First-principles data

Q: What does r2SCAN give for P-site Cd in molybdenum monophosphide (P6̄m2)?
A: The q_Bader(Cd) is -0.12 e, the Cd magnetic moment is 0 μB, the defect relaxation volume is 8.4 Å3, the minimum Cd-Mo distance is 2.61 Å and the minimum Cd-P distance is 3.11 Å.